Simulation summary

## AuSnSb (gold tin antimonide) (P6<sub>3</sub>/mmc)
DFT-PBEsol results
energy of formation: 0.05 eV/atom

## SrMgSi (strontium magnesium silicide) (P6<sub>3</sub>/mmc)
DFT (LDA) results
energy of formation: -0.39 eV/atom

## K<sub>2</sub>TiOF<sub>4</sub> (P4/mmm)
DFT-r2SCAN results
energy of formation: -3.36 eV/atom

## ZrPdAs (zirconium palladium arsenide) (Pnma)
DFT-r2SCAN results
energy of formation: -1.00 eV/atom